Simulation summary

When Co₃Fe₂Pt₃ in P4mm (+0.5% axial strain in the [100] direction) is calculated with EAM (force field), the energy relative to the unstrained cell is 0.100 meV/atom and the uniaxial stress, positive in tension is 0.522 GPa. We ran SevenNet-l3i5 (machine-learned potential) on As₂BaO₈Pb₂ in P1 ((010) plane strained biaxially by +1%) and found that its energy relative to the unstrained cell is 0.809 meV/atom and its mean in-plane stress, positive in tension is 0.776 GPa. We ran PET-MAD-S 1.6 (machine-learned potential) on LaRu₃Si₂ in P6/mmm ((0001)-plane biaxial strain: +4.5%, cell clamped out of plane) and found that its energy relative to the unstrained cell is 64.25 meV/atom and its mean in-plane stress, positive in tension is 12.34 GPa. When sillimanite (Al₂O₅Si) in Pnma (uniaxial [001] strain of +2%, laterally clamped) is calculated with rigid-ion Morse (force field), the energy relative to the unstrained cell is 3.753 meV/atom and the uniaxial stress, positive in tension is 5.936 GPa. We ran PBE on InMo₃Te₃ in P6₃/m (-1% axial strain in the [112̄0] direction) and found that its energy relative to the unstrained cell is 0.260 meV/atom and its uniaxial stress, positive in tension is -0.323 GPa. When CdMgO₃Zn in Cm ((001)-plane biaxial strain: +1.5%, cell clamped out of plane) is calculated with MACE-MPA-0 (machine-learned potential), the energy relative to the unstrained cell is 4.125 meV/atom and the mean in-plane stress, positive in tension is 3.113 GPa. We ran PET-OMAD-S (machine-learned potential) on Ga₃InN₆Sc₂ in Pm ((001) plane strained biaxially by +2%) and found that its energy relative to the unstrained cell is 11.29 meV/atom and its mean in-plane stress, positive in tension is 8.265 GPa. We ran CHGNet 0.3.0 (machine-learned potential) on IrSi in P213 (-0.5% uniaxial strain along [001]) and found that its energy relative to the unstrained cell is -0.107 meV/atom and its uniaxial stress, positive in tension is 0.414 GPa. We ran CHGNet 0.3.0 (machine-learned potential) on 4H-Ge ((0001) plane strained biaxially by +4.5%) and found that its energy relative to the unstrained cell is 7.754 meV/atom and its mean in-plane stress, positive in tension is 1.185 GPa. When YSc5N6 in Pmmm (+1.6% biaxial strain in the (001) plane) is calculated with r2SCAN, the energy relative to the unstrained cell is 8.158 meV/atom and the mean in-plane stress, positive in tension is 7.014 GPa. When La-123 (Ba₂Cu₃LaO₇) ((001) plane strained biaxially by -1.5%) is calculated with PBE, the energy relative to the unstrained cell is 5.075 meV/atom and the mean in-plane stress, positive in tension is -3.836 GPa. We ran PET-OMAD-S (machine-learned potential) on Sb₄Si₃ in P6₃/m (+3% axial strain in the [11̄00] direction) and found that its energy relative to the unstrained cell is 2.019 meV/atom and its uniaxial stress, positive in tension is 0.768 GPa.